Calculated properties

crystal & space group & system & functional & result \\
\hline
monoclinic Co-Pd-Pt compound Co2PdPt & P21/m & - & DFT (PBEsol) & density of states within about 0.2 eV of the Fermi energy 1.075 states/eV per atom; spin polarization P close to the Fermi level -67.42 %; highest spin moment of any atom 1.880 μB \\
monoclinic ordered AlP0.75As0.25 & Cm & under biaxial strain of +1.2% in the (001) plane & DFT (PBE) & longest P bond length in the first coordination shell 2.411 angstrom; perpendicular strain ε⊥ along the (001) normal -0.934 % \\
tetragonal Zr4MnP (zirconium manganese phosphide) & P4/mcc & - & DFT (PBE) & unit-cell parameter a 6.449 angstrom; unit-cell edge length c 5.481 angstrom \\
La2SSe2 & P-6m2 & - & PET-OMat-S+D3(BJ) (machine-learned potential) & lowest zone-center optical phonon frequency (negative if imaginary) -58.48 cm^-1 \\